Calculated properties

Task: estimate the GGA-PBEsol result for CrMnBi₂ [Pnnm].
Answer: calculated band gap 0.0 eV

Q: What does PW91 give for Ga₄Ge₃ [C2/m] (in the unit cell of Sn₄Ge₃)?
A: The density of states within about 0.2 eV of the Fermi level is 0.512 states/eV per atom.

Task: estimate the PBE+D3(BJ) result for NbSSe [P3̄m1].
Answer: volume 20 Å³ per atom

Q: What does GGA-PBE give for PbB2GeO6 [R-3]?
A: The calculated smallest direct gap is 4.093 eV.

Task: estimate the GGA-PBE result for NiMn₂SnO₆ [R3] (ε_biax = +3% in the (0001) plane, all other strains zero).
Answer: mean distance to the nearest neighbour 2.037 Å, shortest distance from O to its first shell of neighbours 1.994 Å and longest distance from O to its first shell of neighbours 2.243 Å

Q: What does r²SCAN give for YGaO₃ [R3c]?
A: The formation energy is -3.0 eV per atom.

When unstrained Cu2ZnSnS4 (I-4) is measured, the density is 4.404 g/cm³ (single crystal). When unstrained Cu2ZnSnS4 (kesterite, I-4) is measured, a = 5.428, c = 10.864 Å (powder, stoichiometric, quenched from 750 C, neutron diffraction).
Q: What does GGA-PBEsol give for Cu2ZnSnS4 [I-4] (+1.6% biaxial strain in the (001) plane)?
A: The lattice constant a is 5.469 Å, the lattice constant c is 10.54 Å, the density is 4.628 g/cm³, the mean distance to the nearest neighbour is 2.316 Å, the shortest distance from Cu to its first shell of neighbours is 2.290 Å and the longest distance from Cu to its first shell of neighbours is 2.292 Å.

Q: What does GGA-PBEsol give for MnPtO₃ [R3c]?
A: The volume is 11 Å³ per atom.